First-principles data

[HSE] OsRu8As6 [R-3] (remark: doubtful: it includes the strain energy of another functional's geometry): enthalpy of mixing ΔH_mix from the P-3m1 end members Ru3As2 and Os3As2 = 0.058 meV/atom